Crystal; Theory; Remark; Result
bilayer SiAs2; r2SCAN+rVV10; this method failed a lab check: normal stiffness; normal stiffness 46.6 GPa/nm
two-layer MoS2; r2SCAN+rVV10; -; "normal stiffness 74.6 GPa/nm; shear stiffness 24.4 GPa/nm; gap between the layers' outermost nuclei 3.12 Å"
two-layer CrSbS4; r2SCAN+rVV10; -; "normal stiffness 49.0 GPa/nm; shear stiffness 17.7 GPa/nm; gap between the layers' outermost nuclei 2.93 Å"
two-layer NaTaCl6; r2SCAN+rVV10; this method failed a lab check: normal stiffness; normal stiffness 31.4 GPa/nm
two-layer ZrS3; r2SCAN+rVV10; -; "normal stiffness 62.6 GPa/nm; shear stiffness 18.4 GPa/nm; gap between the layers' outermost nuclei 3.03 Å"
two-layer GaSnTe; r2SCAN+rVV10; -; "normal stiffness 34.7 GPa/nm; shear stiffness 10.6 GPa/nm; gap between the layers' outermost nuclei 3.43 Å"
two-layer NiC2N2S2; r2SCAN+rVV10; this method failed a lab check: normal stiffness; normal stiffness 48.6 GPa/nm
two-layer YTe3; r2SCAN+rVV10; -; "normal stiffness 53.3 GPa/nm; shear stiffness 14.5 GPa/nm; gap between the layers' outermost nuclei 3.73 Å"
two-layer LaBr2; r2SCAN+rVV10; this method failed a lab check: normal stiffness; normal stiffness 37.8 GPa/nm
two-layer CrGeTe3; r2SCAN+rVV10; -; "normal stiffness 42.6 GPa/nm; shear stiffness 13.2 GPa/nm; gap between the layers' outermost nuclei 3.51 Å"
two-layer LiAlP2S6; r2SCAN+rVV10; -; "normal stiffness 44.8 GPa/nm; shear stiffness 13.9 GPa/nm; gap between the layers' outermost nuclei 2.93 Å"
two-layer NbOI2; r2SCAN+rVV10; this method failed a lab check: normal stiffness; normal stiffness 39.1 GPa/nm